Holes in the valence band of scotlandite (PbSO3) was studied in r2SCAN with spin–orbit coupling, where its Seebeck coefficient at 900 K (doping 1e+18 per cm³) equals 734 μV/K, its Seebeck coefficient at 900 K (doping 1e+19 per cm³) equals 536 μV/K, its Seebeck coefficient at 900 K (doping 1e+20 per cm³) equals 338 μV/K and its Seebeck coefficient at 900 K (doping 1e+21 per cm³) equals 152 μV/K.

Mobile electrons in Zn3BeO4 [Pmn21] was studied in HSE06 with spin–orbit coupling, where its Seebeck coefficient at 900 K (doping 1e+18 per cm³) equals -492 μV/K, its Seebeck coefficient at 900 K (doping 1e+19 per cm³) equals -296 μV/K and its Seebeck coefficient at 900 K (doping 1e+20 per cm³) equals -124 μV/K.

Holes in WO3 [Pnma] was studied in HSE06 with spin–orbit coupling, where its Seebeck coefficient at 900 K (doping 1e+18 per cm³) equals 898 μV/K, its Seebeck coefficient at 900 K (doping 1e+19 per cm³) equals 700 μV/K, its Seebeck coefficient at 900 K (doping 1e+20 per cm³) equals 501 μV/K and its Seebeck coefficient at 900 K (doping 1e+21 per cm³) equals 303 μV/K.

Within r2SCAN with spin–orbit coupling, mobile electrons in Sb2AsSe2 [C2/m] (remark: The undoped crystal's own electrons and holes change the coefficient by 10 μV/K or more up to 10¹⁸ per cm³ at 300 K, up to 10¹⁹ at 600 K and up to 10²⁰ at 900 K, and the second set's often at heavier doping and lower temperature too. Those values hang on the gap, and on giving electrons and holes the same relaxation time. r2SCAN usually makes a gap too narrow. HSE06 gives these bands a gap of 0.29 eV) is found to have a Seebeck coefficient at 900 K (doping 1e+18 per cm³) of -84 μV/K, a Seebeck coefficient at 900 K (doping 1e+19 per cm³) of -118 μV/K, a Seebeck coefficient at 900 K (doping 1e+20 per cm³) of -164 μV/K and a Seebeck coefficient at 900 K (doping 1e+21 per cm³) of -74 μV/K.

Holes in the valence band of B2 ZrZn was studied in HSE06 with spin–orbit coupling, where its Seebeck coefficient at 900 K (doping 1e+18 per cm³) equals 21 μV/K, its Seebeck coefficient at 900 K (doping 1e+19 per cm³) equals 22 μV/K, its Seebeck coefficient at 900 K (doping 1e+20 per cm³) equals 27 μV/K and its Seebeck coefficient at 900 K (doping 1e+21 per cm³) equals 57 μV/K.

Mobile electrons in cristobalite-like GeSe2 [I-42d] was studied in HSE06 with spin–orbit coupling, where its Seebeck coefficient at 900 K (doping 1e+18 per cm³) equals -659 μV/K, its Seebeck coefficient at 900 K (doping 1e+19 per cm³) equals -461 μV/K, its Seebeck coefficient at 900 K (doping 1e+20 per cm³) equals -270 μV/K and its Seebeck coefficient at 900 K (doping 1e+21 per cm³) equals -127 μV/K.

Mobile electrons in NaVO2F2 [P21] was studied in HSE06 with spin–orbit coupling, where its Seebeck coefficient at 900 K (doping 1e+18 per cm³) equals -829 μV/K, its Seebeck coefficient at 900 K (doping 1e+19 per cm³) equals -631 μV/K, its Seebeck coefficient at 900 K (doping 1e+20 per cm³) equals -432 μV/K and its Seebeck coefficient at 900 K (doping 1e+21 per cm³) equals -230 μV/K.

Within HSE06 hybrid DFT, holes in the valence band of tetragonal LiErO2 is found to have a Seebeck coefficient at 900 K (doping 1e+18 per cm³) of 838 μV/K, a Seebeck coefficient at 900 K (doping 1e+19 per cm³) of 640 μV/K, a Seebeck coefficient at 900 K (doping 1e+20 per cm³) of 441 μV/K and a Seebeck coefficient at 900 K (doping 1e+21 per cm³) of 243 μV/K.

Within HSE06 with spin–orbit coupling, electrons in zinc-blende InAs [F-43m] is found to have a Seebeck coefficient at 900 K (doping 1e+18 per cm³) of -162 μV/K and a Seebeck coefficient at 900 K (doping 1e+19 per cm³) of -94 μV/K.

Holes in the valence band of Sn5TeSe4 [C2/m] was studied in r2SCAN with spin–orbit coupling (remark: The undoped crystal's own electrons and holes change the coefficient by 10 μV/K or more up to 10¹⁸ per cm³ at 300 K, up to 10¹⁹ at 600 K and up to 10²⁰ at 900 K, and the second set's often at heavier doping and lower temperature too. Those values, of which some even have their sign reversed, hang on the gap, and on giving electrons and holes the same relaxation time. r2SCAN usually makes a gap too narrow. HSE06 gives these bands a gap of 0.14 eV), where its Seebeck coefficient at 900 K (doping 1e+18 per cm³) equals 4 μV/K, its Seebeck coefficient at 900 K (doping 1e+19 per cm³) equals 34 μV/K, its Seebeck coefficient at 900 K (doping 1e+20 per cm³) equals 163 μV/K and its Seebeck coefficient at 900 K (doping 1e+21 per cm³) equals 91 μV/K.

Within HSE06 with spin–orbit coupling, mobile electrons in ScNbO4 [Pnc2] is found to have a Seebeck coefficient at 900 K (doping 1e+18 per cm³) of -825 μV/K, a Seebeck coefficient at 900 K (doping 1e+19 per cm³) of -627 μV/K, a Seebeck coefficient at 900 K (doping 1e+20 per cm³) of -429 μV/K and a Seebeck coefficient at 900 K (doping 1e+21 per cm³) of -233 μV/K.

Mobile electrons in RuPSe [P21/c] was studied in r2SCAN with spin–orbit coupling (remark: The undoped crystal's own electrons and holes change the coefficient by 10 μV/K or more up to 10¹⁹ per cm³ at 600 K and up to 10²⁰ at 900 K, and the second set's often at heavier doping and lower temperature too. Those values, of which some even have their sign reversed, hang on the gap, and on giving electrons and holes the same relaxation time. r2SCAN usually makes a gap too narrow. HSE06 gives these bands a gap of 0.81 eV), where its Seebeck coefficient at 900 K (doping 1e+18 per cm³) equals 78 μV/K, its Seebeck coefficient at 900 K (doping 1e+19 per cm³) equals 24 μV/K, its Seebeck coefficient at 900 K (doping 1e+20 per cm³) equals -250 μV/K and its Seebeck coefficient at 900 K (doping 1e+21 per cm³) equals -163 μV/K.

Within r2SCAN with spin–orbit coupling, holes in Ag3(SO4)F [P-43m] (remark: The undoped crystal's own electrons and holes change the coefficient by 10 μV/K or more up to 10¹⁸ per cm³ at 900 K, and the second set's often at heavier doping and lower temperature too. Those values hang on the gap, and on giving electrons and holes the same relaxation time. r2SCAN usually makes a gap too narrow. HSE06 gives these bands a gap of 2.55 eV) is found to have a Seebeck coefficient at 900 K (doping 1e+18 per cm³) of 719 μV/K, a Seebeck coefficient at 900 K (doping 1e+19 per cm³) of 647 μV/K, a Seebeck coefficient at 900 K (doping 1e+20 per cm³) of 451 μV/K and a Seebeck coefficient at 900 K (doping 1e+21 per cm³) of 262 μV/K.

Within r2SCAN with spin–orbit coupling, mobile electrons in Al2S3 [R-3c] is found to have a Seebeck coefficient at 900 K (doping 1e+18 per cm³) of -609 μV/K, a Seebeck coefficient at 900 K (doping 1e+19 per cm³) of -411 μV/K, a Seebeck coefficient at 900 K (doping 1e+20 per cm³) of -222 μV/K and a Seebeck coefficient at 900 K (doping 1e+21 per cm³) of -99 μV/K.

Mobile electrons in LiInS2 [Pna21] was studied in r2SCAN with spin–orbit coupling, where its Seebeck coefficient at 900 K (doping 1e+18 per cm³) equals -504 μV/K, its Seebeck coefficient at 900 K (doping 1e+19 per cm³) equals -308 μV/K and its Seebeck coefficient at 900 K (doping 1e+20 per cm³) equals -135 μV/K.

Within HSE06 with spin–orbit coupling, holes in the valence band of NaGe3P3 [Pmc21] is found to have a Seebeck coefficient at 900 K (doping 1e+18 per cm³) of 703 μV/K, a Seebeck coefficient at 900 K (doping 1e+19 per cm³) of 505 μV/K, a Seebeck coefficient at 900 K (doping 1e+20 per cm³) of 307 μV/K and a Seebeck coefficient at 900 K (doping 1e+21 per cm³) of 116 μV/K.

Mobile electrons in Ba2HfTe2S2 [I4/mmm] was studied in HSE06 with spin–orbit coupling, where its Seebeck coefficient at 900 K (doping 1e+18 per cm³) equals -219 μV/K, its Seebeck coefficient at 900 K (doping 1e+19 per cm³) equals -325 μV/K and its Seebeck coefficient at 900 K (doping 1e+20 per cm³) equals -147 μV/K.

Within HSE06 with spin–orbit coupling, mobile electrons in AlOCl [Pmmn] is found to have a Seebeck coefficient at 900 K (doping 1e+18 per cm³) of -515 μV/K, a Seebeck coefficient at 900 K (doping 1e+19 per cm³) of -319 μV/K and a Seebeck coefficient at 900 K (doping 1e+20 per cm³) of -141 μV/K.

Holes in the valence band of Dion–Jacobson layered perovskite CsLaNb2O7 was studied in HSE06 with spin–orbit coupling, where its Seebeck coefficient at 900 K (doping 1e+18 per cm³) equals 810 μV/K, its Seebeck coefficient at 900 K (doping 1e+19 per cm³) equals 611 μV/K, its Seebeck coefficient at 900 K (doping 1e+20 per cm³) equals 413 μV/K and its Seebeck coefficient at 900 K (doping 1e+21 per cm³) equals 219 μV/K.

Within r2SCAN with spin–orbit coupling, holes in CoP2 [P21/c] (remark: The undoped crystal's own electrons and holes change the coefficient by 10 μV/K or more up to 10¹⁹ per cm³ at 600 K and up to 10²⁰ at 900 K, and the second set's often at heavier doping and lower temperature too. Those values hang on the gap, and on giving electrons and holes the same relaxation time. r2SCAN usually makes a gap too narrow. HSE06 gives these bands a gap of 0.77 eV) is found to have a Seebeck coefficient at 900 K (doping 1e+18 per cm³) of 60 μV/K, a Seebeck coefficient at 900 K (doping 1e+19 per cm³) of 172 μV/K, a Seebeck coefficient at 900 K (doping 1e+20 per cm³) of 308 μV/K and a Seebeck coefficient at 900 K (doping 1e+21 per cm³) of 157 μV/K.

Within r2SCAN with spin–orbit coupling, holes in the valence band of CsReF8 [P4/nmm] (remark: The holes are so heavy that they may hop rather than move in bands, which the calculation assumes) is found to have a Seebeck coefficient at 900 K (doping 1e+18 per cm³) of 839 μV/K, a Seebeck coefficient at 900 K (doping 1e+19 per cm³) of 641 μV/K, a Seebeck coefficient at 900 K (doping 1e+20 per cm³) of 442 μV/K and a Seebeck coefficient at 900 K (doping 1e+21 per cm³) of 240 μV/K.

Holes in the valence band of Ba2Sc2(B2O5)(BO3)2 [C2/c] was studied in HSE06 with spin–orbit coupling, where its Seebeck coefficient at 900 K (doping 1e+18 per cm³) equals 762 μV/K, its Seebeck coefficient at 900 K (doping 1e+19 per cm³) equals 564 μV/K, its Seebeck coefficient at 900 K (doping 1e+20 per cm³) equals 365 μV/K and its Seebeck coefficient at 900 K (doping 1e+21 per cm³) equals 165 μV/K.

Holes in the valence band of AgBiCr2O8 [I-4] was studied in r2SCAN with spin–orbit coupling (remark: The undoped crystal's own electrons and holes change the coefficient by 10 μV/K or more up to 10¹⁹ per cm³ at 900 K, and the second set's often at heavier doping and lower temperature too. Those values hang on the gap, and on giving electrons and holes the same relaxation time. r2SCAN usually makes a gap too narrow. HSE06 gives these bands a gap of 2.28 eV; The holes are so heavy that they may hop rather than move in bands, which the calculation assumes), where its Seebeck coefficient at 900 K (doping 1e+18 per cm³) equals 241 μV/K, its Seebeck coefficient at 900 K (doping 1e+19 per cm³) equals 648 μV/K, its Seebeck coefficient at 900 K (doping 1e+20 per cm³) equals 460 μV/K and its Seebeck coefficient at 900 K (doping 1e+21 per cm³) equals 262 μV/K.

Holes in the valence band of In2GeSe4 [C2/m] was studied in HSE06 with spin–orbit coupling, where its Seebeck coefficient at 900 K (doping 1e+18 per cm³) equals 20 μV/K, its Seebeck coefficient at 900 K (doping 1e+19 per cm³) equals 337 μV/K, its Seebeck coefficient at 900 K (doping 1e+20 per cm³) equals 261 μV/K and its Seebeck coefficient at 900 K (doping 1e+21 per cm³) equals 105 μV/K.

Within r2SCAN with spin–orbit coupling, holes in K2Na4Be2O5 [P42/mnm] (remark: The holes are so heavy that they may hop rather than move in bands, which the calculation assumes) is found to have a Seebeck coefficient at 900 K (doping 1e+18 per cm³) of 823 μV/K, a Seebeck coefficient at 900 K (doping 1e+19 per cm³) of 625 μV/K, a Seebeck coefficient at 900 K (doping 1e+20 per cm³) of 426 μV/K and a Seebeck coefficient at 900 K (doping 1e+21 per cm³) of 222 μV/K.

Within HSE06 with spin–orbit coupling, mobile electrons in rock-salt GaN [Fm-3m] is found to have a Seebeck coefficient at 900 K (doping 1e+18 per cm³) of -556 μV/K, a Seebeck coefficient at 900 K (doping 1e+19 per cm³) of -359 μV/K and a Seebeck coefficient at 900 K (doping 1e+20 per cm³) of -173 μV/K.

Mobile electrons in Ba(BrO3)2·H2O [C2/c] was studied in r2SCAN with spin–orbit coupling, where its Seebeck coefficient at 900 K (doping 1e+18 per cm³) equals -750 μV/K, its Seebeck coefficient at 900 K (doping 1e+19 per cm³) equals -552 μV/K, its Seebeck coefficient at 900 K (doping 1e+20 per cm³) equals -354 μV/K and its Seebeck coefficient at 900 K (doping 1e+21 per cm³) equals -159 μV/K.

Within r2SCAN with spin–orbit coupling, holes in the valence band of double perovskite Na2LiAlH6 is found to have a Seebeck coefficient at 900 K (doping 1e+18 per cm³) of 714 μV/K, a Seebeck coefficient at 900 K (doping 1e+19 per cm³) of 516 μV/K, a Seebeck coefficient at 900 K (doping 1e+20 per cm³) of 320 μV/K and a Seebeck coefficient at 900 K (doping 1e+21 per cm³) of 144 μV/K.

Mobile electrons in TaVO5 [P4/n] was studied in r2SCAN with spin–orbit coupling, where its Seebeck coefficient at 900 K (doping 1e+18 per cm³) equals -709 μV/K, its Seebeck coefficient at 900 K (doping 1e+19 per cm³) equals -511 μV/K, its Seebeck coefficient at 900 K (doping 1e+20 per cm³) equals -314 μV/K and its Seebeck coefficient at 900 K (doping 1e+21 per cm³) equals -127 μV/K.

Within HSE06 with spin–orbit coupling, holes in the valence band of full-Heusler Ru2TiSn is found to have a Seebeck coefficient at 900 K (doping 1e+18 per cm³) of 274 μV/K, a Seebeck coefficient at 900 K (doping 1e+19 per cm³) of 312 μV/K and a Seebeck coefficient at 900 K (doping 1e+20 per cm³) of 168 μV/K.

Within r2SCAN with spin–orbit coupling, holes in the valence band of BiZnO3 [R3] (remark: The undoped crystal's own electrons and holes change the coefficient by 10 μV/K or more up to 10¹⁸ per cm³ at 600 K and up to 10¹⁹ at 900 K, and the second set's often at heavier doping and lower temperature too. Those values, of which some even have their sign reversed, hang on the gap, and on giving electrons and holes the same relaxation time. r2SCAN usually makes a gap too narrow. HSE06 gives these bands a gap of 1.46 eV) is found to have a Seebeck coefficient at 900 K (doping 1e+18 per cm³) of -145 μV/K, a Seebeck coefficient at 900 K (doping 1e+19 per cm³) of 354 μV/K, a Seebeck coefficient at 900 K (doping 1e+20 per cm³) of 403 μV/K and a Seebeck coefficient at 900 K (doping 1e+21 per cm³) of 207 μV/K.

Within r2SCAN with spin–orbit coupling, electrons in CaLaBiTe [R3m] (remark: The undoped crystal's own electrons and holes change the coefficient by 10 μV/K or more up to 10¹⁸ per cm³ at 300 K, up to 10¹⁹ at 600 K and up to 10²⁰ at 900 K, and the second set's often at heavier doping and lower temperature too. Those values hang on the gap, and on giving electrons and holes the same relaxation time. r2SCAN usually makes a gap too narrow. HSE06 gives these bands a gap of 0.14 eV) is found to have a Seebeck coefficient at 900 K (doping 1e+18 per cm³) of -102 μV/K, a Seebeck coefficient at 900 K (doping 1e+19 per cm³) of -127 μV/K, a Seebeck coefficient at 900 K (doping 1e+20 per cm³) of -196 μV/K and a Seebeck coefficient at 900 K (doping 1e+21 per cm³) of -82 μV/K.